r2SCAN ΔSCF on r2SCAN+rVV10 geometries run on fluorinated monoclinic HfO2(-111), with 18.3 F per nm², surface Hf atom (bonded to 5 F and 2 O, and to O of the adsorbate; 1.2 Å below the adsorbate-free surface's top heavy atom) beside adsorbed atomic O, coverage 0.76 per nm² (remark: its lab check passed, but had no case like this; the surface is metastable, as it has a lower form; its calibration, in a metal, may not carry over; a bond of the surface opens; less sure for a transition metal in a compound) finished: Hf 4f7/2 BE (vs. E_vac of the adsorbate-free surface, one-point calibration to experiment) = 25.34 eV